Calculated properties

P diffusion along the Σ5 (001) twist grain boundary in fcc Ir; RPBE (remark: the same calculation in r2SCAN missed its lab check); substitutional phosphorus energy relative to the most stable phosphorus state there: 0.00 eV; ΔE(P_Ir–V_Ir) vs. the lowest-energy P configuration there: 0.58 eV; ΔE of the P interstitial or interstitialcy vs. the most stable P configuration there: 0.28 eV